Calculated properties

Calculations on the initial uptake of bis(ethylcyclopentadienyl)ruthenium after the inhibitor 1,3-dimethylimidazol-2-ylidene (100 Pa; a full layer wherever it stays) on clean (100) face of TiN versus amorphous Si3N4 carrying 4.3 NH2 and 4.3 NH groups per square nanometer (precursor partial pressure 10 Pa) with transition-state theory on r2SCAN+rVV10 (no better than guessing on published processes) (remark: this method missed its lab check on sticking probabilities; first steps on ideal surfaces, not a film's selectivity; one patch of a glass that a learned potential made; the slab has a lower form; this approach missed its lab check on selectivity; uptake on Si3N4 is rough; uptake on TiN(100) is rough) yield a log10 of the uptake rate on TiN(100) over that on Si3N4 (250 °C) of 4.5 and a log10 of the uptake rate on TiN(100) over that on Si3N4 (350 °C) of 3.9.